CuAl$_{2}$Se$_{3}$S in P1
functional: r2SCAN meta-GGA
Cu 3d PDOS at E$_{F}$ (states/eV/Cu atom): 0.62
Al 3p PDOS at E$_{F}$ (states/eV/Al atom): 0.023
Se 4p PDOS at E$_{F}$ (states/eV/Se atom): 0.37
S 3p PDOS at E$_{F}$ (states/eV/S atom): 0.22

La$_{2}$AuZn$_{3}$Al$_{4}$ in P$\bar{4}$m2
functional: r2SCAN meta-GGA
La 5d PDOS at E$_{F}$ (states/eV/La atom): 0.68
La 4f PDOS at E$_{F}$ (states/eV/La atom): 0.071
Au 5d PDOS at E$_{F}$ (states/eV/Au atom): 0.091
Zn 3d PDOS at E$_{F}$ (states/eV/Zn atom): 0.012
Al 3p PDOS at E$_{F}$ (states/eV/Al atom): 0.29

Gd$_{2}$AgSi$_{3}$ in Imm2
functional: r2SCAN meta-GGA
Gd 5d PDOS at E$_{F}$ (states/eV/Gd atom): 0.60
Gd 4f PDOS at E$_{F}$ (states/eV/Gd atom): 0.047
Ag 4d PDOS at E$_{F}$ (states/eV/Ag atom): 0.050
Si 3p PDOS at E$_{F}$ (states/eV/Si atom): 0.17

Zr2C in R-3m
functional: r2SCAN meta-GGA
Zr 4d PDOS at E$_{F}$ (states/eV/Zr atom): 0.69
C 2p PDOS at E$_{F}$ (states/eV/C atom): 0.069

Hf$_{2}$WGa$_{2}$ in P4/mbm
functional: r2SCAN meta-GGA
Hf 5d PDOS at E$_{F}$ (states/eV/Hf atom): 0.53
W 5d PDOS at E$_{F}$ (states/eV/W atom): 0.95
Ga 4s PDOS at E$_{F}$ (states/eV/Ga atom): 0.003
Ga 4p PDOS at E$_{F}$ (states/eV/Ga atom): 0.12

Hf$_{2}$Nb$_{2}$Ru in I4/mmm
functional: r2SCAN meta-GGA
Hf 5d PDOS at E$_{F}$ (states/eV/Hf atom): 0.78
Nb 4d PDOS at E$_{F}$ (states/eV/Nb atom): 1.11
Ru 4d PDOS at E$_{F}$ (states/eV/Ru atom): 0.36

Zr$_{3}$Ge$_{2}$ in P4/mbm
functional: r2SCAN meta-GGA
Zr 4d PDOS at E$_{F}$ (states/eV/Zr atom): 1.05
Ge 4s PDOS at E$_{F}$ (states/eV/Ge atom): 0.008
Ge 4p PDOS at E$_{F}$ (states/eV/Ge atom): 0.15

Ti$_{2}$IrPd in P4/mmm
functional: r2SCAN meta-GGA
Ti 3d PDOS at E$_{F}$ (states/eV/Ti atom): 1.17
Ir 5d PDOS at E$_{F}$ (states/eV/Ir atom): 0.35
Pd 4d PDOS at E$_{F}$ (states/eV/Pd atom): 0.26